DFT results

ZnTe (space group F-43m), vacancy of Zn next to interstitial H, in its lowest form at each charge by HSE (remark: not checked against measurements) → relaxation volume ΔV_rel of the -1 charge state, Fermi energy at the valence band edge -7.5 Å3, trace of the relaxation volume tensor for q = -1, EF at the CBM -25.0 Å3, sensitivity of the defect formation energy to biaxial tensile strain in the (001) plane, charge state -1, electron chemical potential at the VBM 21 meV/%, strain sensitivity of the defect formation energy under [110] uniaxial tensile stress, signed minimum over orientations (q = -1, Fermi level at VBM) 5 meV/%, upper limit over orientations of the formation energy vs. tensile strain slope, uniaxial stress along [110], charge -1, Fermi energy at the valence band edge 15 meV/%
quartz (silicon dioxide) (space group P3221), Cu–C defect pair (Cu_i–C_O), lowest-energy configuration for each charge state by HSE (remark: not checked against measurements) → relaxation volume ΔV_rel of the -1 charge state, Fermi energy at the valence band edge 25.4 Å3, trace of the relaxation volume tensor for q = -1, EF at the CBM 8.6 Å3, sensitivity of the defect formation energy to biaxial tensile strain in the (001) plane, charge state -1, electron chemical potential at the VBM -85 meV/%, strain sensitivity of the defect formation energy under [100] uniaxial tensile stress, signed minimum over orientations (q = -1, Fermi level at VBM) -48 meV/%, upper limit over orientations of the formation energy vs. tensile strain slope, uniaxial stress along [100], charge -1, Fermi energy at the valence band edge -35 meV/%
theta-tantalum mononitride, vacancy–Mo defect pair (V_Ta–Mo_Ta), at the global minimum of its migration energy profile by RPBE (remark: a rival form or path lies close; not checked against measurements) → V_rel -5.5 Å3
Ni (space group Fm-3m), Sb on Ni's site by GGA-PBEsol (remark: the same calculation in RPBE missed its lab check) → V_rel 8.2 Å3, strain derivative of the formation energy under tensile biaxial strain in the (111) plane -165 meV/%, formation energy change per unit tensile strain under [100] uniaxial stress -32 meV/%